First-principles data

Formula, Case, Method, Remark, Solute segregation energy from its most stable site in bulk Cu to the most favourable segregation site (negative for exothermic segregation) [eV]
P at the Σ13 (431)[-111] symmetric tilt grain boundary in fcc Cu, 1.02 solute atoms per nm², r2SCAN, this method missed its lab check, -0.87